r²SCAN predicts that Y2MgS2F4 (space group I4mm) has a density ρ of 3.62 g/cm³, an energy relative to competing phases of 127 meV per atom and a cohesion energy of 5.54 eV/atom. r²SCAN gives K2MnCl2F4 (space group I4/mmm) a density ρ of 2.45 g/cm³, an energy relative to competing phases of 8 meV per atom and a cohesion energy of 3.80 eV/atom. r²SCAN predicts that La3Re2N6 (space group I4/mmm) has a density ρ of 9.33 g/cm³, a cohesion energy of 6.17 eV/atom and a Fermi-level density of states of 0.33 per eV per atom. r2SCAN+rVV10 gives ScCl3 (space group R-3) a density ρ of 2.46 g/cm³, an energy relative to competing phases of -741 meV per atom and a cohesion energy of 4.55 eV/atom. When it is measured, the density is 2.39 g/cm³ (rhombohedral, 298 K, X-ray density) and the cohesive energy is 4.45 eV per atom (heats of formation). GGA-PBE gives FeSnSe2 (space group P-3m1) a density ρ of 4.98 g/cm³, an energy relative to competing phases of 72 meV per atom and a cohesion energy of 3.64 eV/atom. GGA-PBE predicts that Sc2BeSi2 (space group P4/mbm) has a density ρ of 3.17 g/cm³, an energy relative to competing phases of 96 meV per atom, a cohesion energy of 4.80 eV/atom and a Fermi-level density of states of 0.27 per eV per atom. r2SCAN+D4 predicts that GeH4 (space group I-43m) has a density ρ of 1.73 g/cm³ and an energy relative to competing phases of 106 meV per atom. r2SCAN+U gives SrMnCl6 (space group R3) a density ρ of 2.80 g/cm³. r²SCAN gives Ni2PdP (space group Cmcm) a density ρ of 8.94 g/cm³, an energy relative to competing phases of -25 meV per atom, a cohesion energy of 4.68 eV/atom and a Fermi-level density of states of 0.41 per eV per atom. r2SCAN+rVV10 gives ErBi2O4Br (space group P4/mmm) a density ρ of 8.94 g/cm³ and an energy relative to competing phases of -73 meV per atom. HSE predicts that KPbNbTcO6 (space group F-43m) has a density ρ of 7.04 g/cm³. r²SCAN predicts that Na2ZnTiO4 (space group P2/c) has a density ρ of 4.36 g/cm³, an energy relative to competing phases of 32 meV per atom and a cohesion energy of 4.83 eV/atom. r²SCAN gives TbAuGe2 (space group Immm) a density ρ of 10.14 g/cm³, an energy relative to competing phases of 146 meV per atom and a Fermi-level density of states of 0.38 per eV per atom. r²SCAN gives CsKTe (space group F-43m) a density ρ of 3.09 g/cm³ and a cohesion energy of 2.46 eV/atom. GGA-PBE predicts that LaGa3 (space group P63/mmc) has a density ρ of 6.59 g/cm³, an energy relative to competing phases of -30 meV per atom, a cohesion energy of 3.63 eV/atom and a Fermi-level density of states of 0.32 per eV per atom. r²SCAN gives La2Fe5Ni12 (space group C2/m) a density ρ of 8.34 g/cm³, an energy relative to competing phases of 27 meV per atom, a cohesion energy of 4.73 eV/atom and a Fermi-level density of states of 0.71 per eV per atom.